Simulation summary

PBE predicts that Ge2 S8 Si1 Zr1 in Immm has an enthalpy of formation of -0.37 eV/atom.

LDA predicts that Al2 Co1 Cu1 in P4/mmm (uniaxial strain ∥ [110]: +2.4%, transverse dimensions constant) has a wavenumber of the lowest-lying optical phonon at the Brillouin zone centre (negative if imaginary) of 148.8 1/cm.

PBE+D3(BJ) gives Al3 B5 N8 in Pm a theoretical E$_{gap}$ of 1.33 eV.

MACE-MPA-0 (machine-learned potential) gives La5 O9 Sc1 in R3 an enthalpy of formation of -3.58 eV/atom.